{"formula": "trigonal NiBiTe", "sg": "P3m1, trigonal", "case": "(11-20) slab, slab thickness = 16.0 Å", "xc": "r2SCAN meta-GGA", "average nearest-neighbor distance [Å]": 2.539, "film thickness t from the outermost nuclear positions [Å]": 14.39, "minimum atomic pair distance r_min [Å]": 2.424}
{"formula": "trigonal Al4P3As", "sg": "P3m1, trigonal", "case": "(11-20) slab, slab thickness = 7.8 Å", "xc": "r2SCAN meta-GGA", "calculated direct band gap [eV]": 2.200}
{"formula": "monoclinic Mg2RhAl4Ge2", "sg": "C2/m, monoclinic", "case": "neutral Al vacancy defect (Vac_Al), supercell of 36 atoms", "xc": "r2SCAN meta-GGA", "average outward breathing displacement of the defect's nearest neighbours [Å]": -0.059, "displacement d_max of the most displaced host atom [Å]": 0.204}
{"formula": "monoclinic Li4S3OH4", "sg": "Pm, monoclinic", "xc": "r2SCAN meta-GGA", "average volume per atom [A^3/atom]": 13.3}